Computed values

interfacial diffusion of Ge at the Ir(111)/α-quartz SiO$_{2}$(0001) coincidence interface with O termination, domain-matched at 13:4 surface unit cells, 13.9° twist, SiO$_{2}$ carrying strains of -0.4% and -0.4%
functional: RPBE
remark: the same calculation in r2SCAN missed its lab check; an idealized interface; metastable, as the host can rebuild around the defect
interstitial or interstitialcy Ge defect energy, with the most stable Ge state there as zero: 0.08 eV